{"compound": "Sr3WN3", "space_group": "P63/m", "system": "(10-10) surface", "method": "r²SCAN", "electron work function [eV]": 2.54}
{"compound": "NbZr₃C₄(01-18) slab", "space_group": "R-3m, rhombohedral", "method": "r²SCAN", "electron work function [eV]": 3.68}
{"compound": "MoHfN₂(011) slab", "space_group": "Pnma, orthorhombic", "method": "r²SCAN", "electron work function [eV]": 2.89}
{"compound": "Al₄NiEr(112) slab", "space_group": "Cmcm, orthorhombic", "system": "non-spin-polarized", "method": "r²SCAN", "electron work function [eV]": 4.30}
{"compound": "CoNb₂(332) slab", "space_group": "I4/mcm, tetragonal", "system": "non-spin-polarized", "method": "r²SCAN", "electron work function [eV]": 4.19}
{"compound": "ZrAl3-type Pd3In", "space_group": "I4/mmm", "system": "(114) surface", "method": "r²SCAN", "electron work function [eV]": 4.78}
{"compound": "NiSi2", "space_group": "Fm-3m", "system": "(311) surface, no spin", "method": "PBEsol", "electron work function [eV]": 4.95, "measured": "NiSi2 (Fm-3m): work function 5.03 eV"}
{"compound": "InV₂C(10-10) slab", "space_group": "P6₃/mmc, hexagonal", "method": "r²SCAN", "electron work function [eV]": 4.20}